Calculated properties

## C2H12Cl2N8O10Sr (space group No. 2)
r²SCAN+rVV10 shifted to the HSE06 gap results
onset of direct absorption at 1 per μm: 6.86 eV
calculated onset above band gap: 0.43 eV
onset of direct absorption at 10 per μm: 7.19 eV
direct absorption at 589 nm: 0.00 per μm
efficiency of an ideal solar cell 0.5 μm thick by direct absorption: 0.0 %

## CeNiV2O8 (space group No. 164)
r²SCAN+U shifted to the HSE06 gap results
onset of direct absorption at 1 per μm: 3.27 eV
calculated onset above band gap: 0.19 eV
onset of direct absorption at 10 per μm: 3.70 eV
direct absorption at 589 nm: 0.00 per μm
efficiency of an ideal solar cell 0.5 μm thick by direct absorption: 2.3 %

## KBiMgF6 (space group P-31c)
r²SCAN shifted to the HSE06 gap + spin-orbit coupling results
onset of direct absorption at 1 per μm: 5.54 eV
calculated onset above band gap: 0.17 eV
onset of direct absorption at 10 per μm: 5.54 eV
direct absorption at 589 nm: 0.00 per μm
efficiency of an ideal solar cell 0.5 μm thick by direct absorption: 0.0 %

## RbPbTbBr6 (space group No. 163)
r²SCAN+rVV10 shifted to the HSE06 gap results
remark: 4f levels left out
onset of direct absorption at 1 per μm: 5.07 eV
calculated onset above band gap: 0.04 eV
onset of direct absorption at 10 per μm: 5.07 eV
direct absorption at 589 nm: 0.00 per μm
efficiency of an ideal solar cell 0.5 μm thick by direct absorption: 0.0 %

## NaCaPuF6 (space group No. 143)
r²SCAN shifted to the HSE06 gap results
onset of direct absorption at 1 per μm: 3.64 eV
calculated onset above band gap: 0.02 eV
onset of direct absorption at 10 per μm: 7.77 eV
direct absorption at 589 nm: 0.00 per μm
efficiency of an ideal solar cell 0.5 μm thick by direct absorption: 0.4 %

## Pr2H2I3Br (space group P3m1)
r²SCAN+rVV10 shifted to the HSE06 gap results
remark: 4f levels left out
onset of direct absorption at 1 per μm: 4.03 eV
calculated onset above band gap: 0.19 eV
onset of direct absorption at 10 per μm: 4.11 eV
direct absorption at 589 nm: 0.00 per μm
efficiency of an ideal solar cell 0.5 μm thick by direct absorption: 0.0 %

## Cs3Ca2US6 (space group No. 12)
r²SCAN+rVV10 shifted to the HSE06 gap results
onset of direct absorption at 1 per μm: 3.69 eV
calculated onset above band gap: 0.80 eV
onset of direct absorption at 10 per μm: 3.87 eV
direct absorption at 589 nm: 0.00 per μm
efficiency of an ideal solar cell 0.5 μm thick by direct absorption: 1.1 %

## maghrebite (MgAl2(AsO4)2(OH)2·8H2O)
r²SCAN shifted to the HSE06 gap results
onset of direct absorption at 1 per μm: 6.87 eV
calculated onset above band gap: 0.57 eV
onset of direct absorption at 10 per μm: 7.40 eV
direct absorption at 589 nm: 0.00 per μm
efficiency of an ideal solar cell 0.5 μm thick by direct absorption: 0.0 %

## hafnium pyrophosphate (space group No. 14)
r²SCAN shifted to the HSE06 gap results
onset of direct absorption at 1 per μm: 7.32 eV
calculated onset above band gap: 0.20 eV
onset of direct absorption at 10 per μm: 7.60 eV
direct absorption at 589 nm: 0.00 per μm
efficiency of an ideal solar cell 0.5 μm thick by direct absorption: 0.0 %

## KCr3(SO4)2(OH)6 (space group R-3m)
r²SCAN+U shifted to the HSE06 gap results
onset of direct absorption at 1 per μm: 5.20 eV
calculated onset above band gap: 0.74 eV
onset of direct absorption at 10 per μm: 6.23 eV
direct absorption at 589 nm: 0.00 per μm
efficiency of an ideal solar cell 0.5 μm thick by direct absorption: 0.0 %

## LaF3 (space group Pnma)
r²SCAN shifted to the HSE06 gap results
onset of direct absorption at 1 per μm: 9.79 eV
calculated onset above band gap: 0.05 eV
onset of direct absorption at 10 per μm: 9.87 eV
direct absorption at 589 nm: 0.00 per μm
efficiency of an ideal solar cell 0.5 μm thick by direct absorption: 0.0 %

## C6H14Cl5MoN2O2 (space group No. 2)
r²SCAN+rVV10 shifted to the HSE06 gap results
onset of direct absorption at 1 per μm: 3.69 eV
calculated onset above band gap: 0.71 eV
onset of direct absorption at 10 per μm: 4.56 eV
direct absorption at 589 nm: 0.00 per μm
efficiency of an ideal solar cell 0.5 μm thick by direct absorption: 1.1 %

## C32H40N2O4 (space group No. 1)
r²SCAN+rVV10 shifted to the HSE06 gap results
onset of direct absorption at 1 per μm: 3.86 eV
calculated onset above band gap: 0.01 eV
onset of direct absorption at 10 per μm: 3.86 eV
direct absorption at 589 nm: 0.00 per μm
efficiency of an ideal solar cell 0.5 μm thick by direct absorption: 0.1 %

## C10H4Fe2O7S (space group P-1)
r²SCAN+rVV10 shifted to the HSE06 gap results
onset of direct absorption at 1 per μm: 3.67 eV
calculated onset above band gap: 0.00 eV
onset of direct absorption at 10 per μm: 3.68 eV
direct absorption at 589 nm: 0.00 per μm
efficiency of an ideal solar cell 0.5 μm thick by direct absorption: 0.6 %

## K3Sr2PuO6 (space group No. 12)
r²SCAN shifted to the HSE06 gap results
onset of direct absorption at 1 per μm: 3.90 eV
calculated onset above band gap: 0.74 eV
onset of direct absorption at 10 per μm: 5.20 eV
direct absorption at 589 nm: 0.00 per μm
efficiency of an ideal solar cell 0.5 μm thick by direct absorption: 0.4 %

## C7H10N2O6 (space group No. 15)
r²SCAN+rVV10 shifted to the HSE06 gap results
onset of direct absorption at 1 per μm: 6.42 eV
calculated onset above band gap: 0.08 eV
onset of direct absorption at 10 per μm: 6.65 eV
direct absorption at 589 nm: 0.00 per μm
efficiency of an ideal solar cell 0.5 μm thick by direct absorption: 0.0 %

## KBi2SbO6 (space group No. 146)
r²SCAN shifted to the HSE06 gap results
onset of direct absorption at 1 per μm: 4.03 eV
calculated onset above band gap: 0.22 eV
onset of direct absorption at 10 per μm: 4.05 eV
direct absorption at 589 nm: 0.00 per μm
efficiency of an ideal solar cell 0.5 μm thick by direct absorption: 0.0 %

## K2Li2PuO4 (space group No. 12)
r²SCAN shifted to the HSE06 gap results
onset of direct absorption at 1 per μm: 3.68 eV
calculated onset above band gap: 0.24 eV
onset of direct absorption at 10 per μm: 5.00 eV
direct absorption at 589 nm: 0.00 per μm
efficiency of an ideal solar cell 0.5 μm thick by direct absorption: 0.4 %

## Fr2SeO3 (space group No. 164)
r²SCAN+rVV10 shifted to the HSE06 gap results
onset of direct absorption at 1 per μm: 5.44 eV
calculated onset above band gap: 0.10 eV
onset of direct absorption at 10 per μm: 5.54 eV
direct absorption at 589 nm: 0.00 per μm
efficiency of an ideal solar cell 0.5 μm thick by direct absorption: 0.0 %

## Cs2Ga2O(BO3)2 (space group No. 14)
r²SCAN shifted to the HSE06 gap results
onset of direct absorption at 1 per μm: 6.16 eV
calculated onset above band gap: 0.42 eV
onset of direct absorption at 10 per μm: 7.11 eV
direct absorption at 589 nm: 0.00 per μm
efficiency of an ideal solar cell 0.5 μm thick by direct absorption: 0.0 %

## Ca2MgAl2Si3O12 (space group No. 2)
r²SCAN shifted to the HSE06 gap results
onset of direct absorption at 1 per μm: 7.05 eV
calculated onset above band gap: 0.14 eV
onset of direct absorption at 10 per μm: 8.07 eV
direct absorption at 589 nm: 0.00 per μm
efficiency of an ideal solar cell 0.5 μm thick by direct absorption: 0.0 %

## RaPb2Br6 (space group No. 162)
r²SCAN+rVV10 shifted to the HSE06 gap results
onset of direct absorption at 1 per μm: 4.38 eV
calculated onset above band gap: 0.32 eV
onset of direct absorption at 10 per μm: 4.70 eV
direct absorption at 589 nm: 0.00 per μm
efficiency of an ideal solar cell 0.5 μm thick by direct absorption: 0.0 %

## Cs2Pa3PuO12 (space group No. 166)
r²SCAN shifted to the HSE06 gap results
onset of direct absorption at 1 per μm: 2.90 eV
calculated onset above band gap: 0.06 eV
onset of direct absorption at 10 per μm: 3.14 eV
direct absorption at 589 nm: 0.00 per μm
efficiency of an ideal solar cell 0.5 μm thick by direct absorption: 5.7 %

## Tl2SrCrCl6 (space group No. 2)
r²SCAN+U+rVV10 shifted to the HSE06 gap results
onset of direct absorption at 1 per μm: 4.79 eV
calculated onset above band gap: 1.64 eV
onset of direct absorption at 10 per μm: 6.16 eV
direct absorption at 589 nm: 0.00 per μm
efficiency of an ideal solar cell 0.5 μm thick by direct absorption: 0.5 %

## SrFeOSe (space group No. 36)
r²SCAN shifted to the HSE06 gap results
onset of direct absorption at 1 per μm: 2.91 eV
calculated onset above band gap: 0.17 eV
onset of direct absorption at 10 per μm: 2.97 eV
direct absorption at 589 nm: 0.00 per μm
efficiency of an ideal solar cell 0.5 μm thick by direct absorption: 5.5 %

## Rb2SeO3 (space group P321)
r²SCAN shifted to the HSE06 gap results
onset of direct absorption at 1 per μm: 5.88 eV
calculated onset above band gap: 0.21 eV
onset of direct absorption at 10 per μm: 5.92 eV
direct absorption at 589 nm: 0.00 per μm
efficiency of an ideal solar cell 0.5 μm thick by direct absorption: 0.0 %

## TlGaO2 (space group No. 46)
r²SCAN shifted to the HSE06 gap results
onset of direct absorption at 1 per μm: 3.39 eV
calculated onset above band gap: 0.13 eV
onset of direct absorption at 10 per μm: 3.79 eV
direct absorption at 589 nm: 0.00 per μm
efficiency of an ideal solar cell 0.5 μm thick by direct absorption: 1.7 %

## RbCrP2Se2S5 (space group No. 5)
r²SCAN+rVV10 shifted to the HSE06 gap results
onset of direct absorption at 1 per μm: 2.84 eV
calculated onset above band gap: 0.06 eV
onset of direct absorption at 10 per μm: 3.27 eV
direct absorption at 589 nm: 0.00 per μm
efficiency of an ideal solar cell 0.5 μm thick by direct absorption: 6.4 %

## α-LiGaSiO4
r²SCAN shifted to the HSE06 gap results
onset of direct absorption at 1 per μm: 6.65 eV
calculated onset above band gap: 0.51 eV
onset of direct absorption at 10 per μm: 7.33 eV
direct absorption at 589 nm: 0.00 per μm
efficiency of an ideal solar cell 0.5 μm thick by direct absorption: 0.0 %

## MgB2S4 (space group No. 14)
r²SCAN shifted to the HSE06 gap results
onset of direct absorption at 1 per μm: 4.33 eV
calculated onset above band gap: 0.30 eV
onset of direct absorption at 10 per μm: 4.95 eV
direct absorption at 589 nm: 0.00 per μm
efficiency of an ideal solar cell 0.5 μm thick by direct absorption: 0.0 %

## C24H22Cu2I2N4 (space group P-1)
r²SCAN+rVV10 shifted to the HSE06 gap results
onset of direct absorption at 1 per μm: 3.81 eV
calculated onset above band gap: 0.50 eV
onset of direct absorption at 10 per μm: 5.06 eV
direct absorption at 589 nm: 0.00 per μm
efficiency of an ideal solar cell 0.5 μm thick by direct absorption: 0.5 %

## KGdSiS4 (space group No. 4)
r²SCAN+rVV10 shifted to the HSE06 gap results
onset of direct absorption at 1 per μm: 3.87 eV
calculated onset above band gap: 0.11 eV
onset of direct absorption at 10 per μm: 4.51 eV
direct absorption at 589 nm: 0.00 per μm
efficiency of an ideal solar cell 0.5 μm thick by direct absorption: 0.1 %